- RuCu3Zn4 (P4/mmm), neutral Ru vacancy, cell size N_atoms = 32: GGA-PBEsol near-Fermi-level density of states (DOS, window half-width ≈ 0.4 eV) 0.372 states/eV per atom
- YPdAs (Pnma), (100) surface, 13.9 Å film: r2SCAN meta-GGA average nearest-neighbor distance 2.670 Å, slab thickness d between the centres of the outermost atoms 13.25 Å, closest atom–atom distance 2.506 Å
- awaruite (Ni3Fe), (311)-oriented surface, 4.2 Å slab: GGA-PBEsol average nearest-neighbor distance 2.330 Å, slab thickness d between the centres of the outermost atoms 3.127 Å, closest atom–atom distance 2.310 Å
- InAl3AsSb3 (Pm), Zn atom occupying an Al lattice site (next to 1 As and 3 Sb), 1-in-12 replacement: GGA-PBEsol theoretical highest occupied to lowest unoccupied eigenvalue gap 0.000 eV